When Sr3Cu4Al2 [C2/m] is calculated with r2SCAN, the real permittivity ε′ at 633 nm is -11 and the imaginary permittivity ε″ at 633 nm is 11. When SrAgIn4 [Cmcm, no. 63] is calculated with r2SCAN, the real permittivity ε′ at 633 nm is -19 and the imaginary permittivity ε″ at 633 nm is 21.